Calculated properties

[PET-OMAD-S (machine-learned potential)] MgCd2S2Se (No. 156): cell volume per atom = 25 A^3/atom
[DFT-PBEsol] CaLa2Se4 (No. 122): cell volume per atom = 25 A^3/atom
[MACE-MPA-0 (machine-learned potential)] CuRhAl (No. 156): cell volume per atom = 14 A^3/atom
[DFT-r2SCAN] Cd5HgS5Se (No. 156), at 0.5 GPa: cell volume per atom = 26 A^3/atom
[MACE-MPA-0 (machine-learned potential)] CdZrO3 (R3c): cell volume per atom = 14 A^3/atom
[PET-OMAD-S (machine-learned potential)] zinc-blende SiGe (F-43m), +1.2% biaxial strain in the (110) plane: cell volume per atom = 22 A^3/atom
[DFT-r2SCAN] Au2CuInSn (No. 156), -3% biaxial strain in the (11-20) plane: cell volume per atom = 20 A^3/atom
[PET-OMAD-S (machine-learned potential)] ScAl2N3 (No. 156): cell volume per atom = 12 A^3/atom